amorphous Si3N4 with 4.3 NH2 and 4.3 NH per nm², Cl atom (bonded to Hf; one of 4 alike) of intact adsorbed HfCl4, coverage 0.86 per nm² | PBEsol ΔSCF on r2SCAN+rVV10 geometries (remark: not checked against measurements; one small patch, and a learned potential made the glass; the surface is metastable, as it has a lower form) | Cl 2p3/2 CLS vs. Hf-bonded Cl in gas-phase HfCl$_{4}$: -3.71 eV